[LAK on r²SCAN geometries] amorphous In-Ga-Zn-O (In:Ga:Zn = 1:2:1), O atom (bonded to 1 In and 2 Ga; 2.78 Å from the defect) at interstitial H (charge +1; as a hydroxyl; nearest metals Zn at 2.3 Å, Ga at 2.5 Å, In at 2.7 Å, Zn at 2.8 Å and Ga at 3.0 Å) (remark: such values missed their lab check; a learned potential made the glass; includes a lasting rearrangement of the glass): quadrupole coupling C_Q of ¹⁷O = 4.29 MHz
[rev-vdW-DF2 with HSE06 band edges] 2H-WS2 [No. 194], C dopant on a S site, with the pure elements as reservoirs (remark: not checked against measurements): formation energy with Fermi level in mid gap = 3.62 eV, most stable charge with Fermi level in mid gap = -1 e
[RPBE//rev-vdW-DF2] surface reaction RuO3(OH)(ads) + H(ads) → RuO3(ads) + H2O(ads) on Ru(0001) (remark: this method puts whole depositions too far uphill): reaction energy (each species adsorbed separately) = -0.41 eV
[DD-PBE0 on HSE06 geometries] polar orthorhombic HfO2 [No. 29], Si dopant on a Hf site, charge +1, spin 1/2, about C1 symmetry, nucleus: Hf with 7 O at 2.00 to 2.72 Å, 2.72 Å from the atom with the most spin (remark: the electron may be partly the host's own; the isotropic part lacks core polarization): isotropic ¹⁷⁷Hf hyperfine coupling a = -4.89 MHz, axial ¹⁷⁷Hf hyperfine coupling b (A∥ = a + 2b) = 0.21 MHz
[r²SCAN+rVV10//PBE0-D3(BJ)] the gas-phase reaction Pt(CH2CHCH2)2 → Pt(CH2CHCH2) + CH2CHCH2 (remark: not checked against measurements): reaction enthalpy at 298 K = 376.0 kJ/mol
[scalar-relativistic Hartree-Fock] an isolated pair of neutral Na and Ti atoms, lowest electronic state found, relative to the separate atoms (remark: not checked against measurements): interaction energy (0.125 Å apart) = 11909.3 eV, interaction energy (0.15 Å apart) = 8664.4 eV, interaction energy (0.2 Å apart) = 4971.0 eV, interaction energy (0.25 Å apart) = 3108.6 eV, interaction energy (0.3 Å apart) = 2095.2 eV, interaction energy (0.35 Å apart) = 1495.4 eV
[r²SCAN+rVV10] one Pt atom on free-standing graphene with a divacancy whose 4 rim atoms are alternately substituted by N and O (remark: this method missed its lab check): binding energy (at its deepest site, against the free atom, positive if bound) = 3.31 eV, energy relative to the free atom (at the transition state for passing through) = -2.05 eV, energy relative to bulk Pt (at its deepest site) = 2.80 eV, energy relative to bulk Pt (at the transition state for passing through) = 4.06 eV, energy relative to an adatom on the pristine sheet (at its deepest site) = -1.56 eV, energy relative to an adatom on the pristine sheet (at the transition state for passing through) = -0.30 eV
[rev-vdW-DF2//r²SCAN+rVV10] hydroxylated monoclinic ZrO2(-111), with 4.5 bridging OH per nm², reaction OH* + MeSO3H → O3SMe* + H2O (surface group's replacement), 1.33 nm² cell (remark: not checked against measurements; no saddle was found; the barrier from the intact adsorbed state is unknown; the product isn't quite the equation's): overall barrier (largest rise from any state to a later one, desorption included) = 0.19 eV
[RPBE//r²SCAN+rVV10] Si(100)-(2×1), with one F on each dimer atom, etch step (*Si)2(*SiF)SiF + HF(g) → (*Si)2SiF2 + *SiHF (HF breaking the Si-Si dimer bond; doped with P; P in place of a subsurface Si, two bonds from the site), 1.18 nm² cell (remark: not checked against measurements; a state is metallic, and so sensitive to the k-mesh; for very heavy doping, and the dopant's effect is uncertain by about 0.1 eV): reaction energy (from the separated reactants to the product) = -0.79 eV
[rev-vdW-DF2] solid CH3NOSi (SMILES O=C=N[SiH3]), molecular crystal, space group Pnma, 4 formula units per primitive cell (remark: this method missed its lab check on differences between like compounds; probably too high, as the crystal has no thermal expansion or disorder; a very soft mode may overstate the entropy and pressure): sublimation entropy at 298 K and 1 bar = 177 J/(mol K)
[rev-vdW-DF2 on r²SCAN+rVV10 geometries] one O atom on free-standing monolayer 1H-MoS2 with O in place of one S of the upper face (remark: r2SCAN+rVV10 missed the one such barrier measured; bonds of the sheet break open; the atom probably desorbs more easily than it passes; changing places with one of the sheet's atoms may be far easier; partly strain, at r2SCAN+rVV10's lattice constant): barrier to pass through the sheet from where it lands (from above) = 3.22 eV, barrier to pass through the sheet from where it lands (from below) = 3.25 eV
[RPBE//r²SCAN+rVV10] clean Cu(111), reaction MoO2Cl2 → MoO2Cl* + Cl* (dissociative adsorption), 0.88 nm² cell (remark: r2SCAN+rVV10 missed its lab check on barriers; a barrierless path may exist; a higher saddle may lie on the way; the saddle covers only a later part of the step): activation barrier (from the start of the path) = 0.22 eV, transition-state energy (relative to the separated reactants) = 0.49 eV, reverse barrier = 0.23 eV, overall barrier (largest rise from any state to a later one) = 0.49 eV
[r²SCAN-D4//ωB97X-D3(BJ)] the gas-phase reaction Hf(CH3O)(MeCp)2(CH3) + Si(NH2)4 → Hf(NHSi(NH2)3)(CH3O)(MeCp)(CH3) + MeCpH, second reactant: a molecular model of an amino group; surface modeled: silicon nitride; MeCpH: 1-methylcyclopentadiene (remark: not checked against measurements; another of the model's groups binds in the highest saddle, which may lie too low): activation enthalpy at 298 K (from separated reactants, singlet path) = 67.7 kJ/mol
[hybrid DFT (HSE06)] V_O near the interface of HfO2/SiO2 on Si0.75Ge0.25(001) pseudomorphically strained to Si, 0.3 Å into the Si0.75Ge0.25 from interface 1, the upper (001) face of Si0.75Ge0.25 against SiO2, total charge 0, reaction: Si-Si + NH3 → Si-NH2 + H-Si (remark: one path at one site in one model; not checked against measurements): energy of the initial state relative to the neutral site alone and NH3 in the gas = -1.68 eV, energy of the transition state relative to the neutral site alone and NH3 in the gas = 2.14 eV, energy of the final state relative to the neutral site alone and NH3 in the gas = 0.78 eV
[DFT (r2SCAN)] amorphous In-Ga-Zn-O (In:Ga:Zn = 4:2:3), In atom (bonded to 5 O; 3.88 Å from the defect) at an O vacancy holding two H (charge +2; as one H on metal and a hydroxyl; the missing O was bonded to 3 In and 1 Zn; nearest metals In at 2.0 Å, Zn at 2.1 Å, In at 2.3 Å, In at 2.7 Å and Ga at 3.1 Å) (remark: such values missed their lab check, which had only other elements; a learned potential made the glass): quadrupole coupling C_Q of ¹¹⁵In = -234 MHz, field-gradient asymmetry η = 0.86
[scalar-relativistic LDA] isolated system of one neutral selenium atom and one neutral iodine atom, lowest electronic state found, spin-unrestricted (remark: unlike r2SCAN's): net number of unpaired spins (0.35 Å apart) = 1, net number of unpaired spins (0.7 Å apart) = 1